First-principles data

Nb7O9V2 [#123], double counting: following, bands: r2scan, kelvin: 600 | r2SCAN+DMFT at 600 K, paramagnetic | band gap of the paramagnetic state from DMFT 0.0 eV | long-time local moment from DMFT 1.71 Bohr magnetons | instantaneous on-site magnetic moment m_inst (DMFT) 2.3 Bohr magnetons
BCo2Ni4 [#13] | r²SCAN | formation enthalpy -0.1 eV atom⁻¹
ordered Cs0.5Li0.5Sn [#227], (111) surface | r²SCAN (remark: perhaps lowered by a distortion) | E_surf 0.3 J/m²
Co2SnGe [P21/c] | r²SCAN | shear modulus of elasticity 65 GPa | modulus of elasticity in tension 169 GPa
BaHfLa3O12ScY2 [#1], (-112) surface | r²SCAN | E_surf 1.2 J/m²
CuLi2N2NiSr [#38] | r²SCAN | cell volume per atom 14 A^3/atom
O6ScSi2 [#12] | r²SCAN | cell volume per atom 14 A^3/atom
MgSO3·5H2O [#1] | HSE06 | calculated minimum vertical gap between the valence and conduction bands 6.68 eV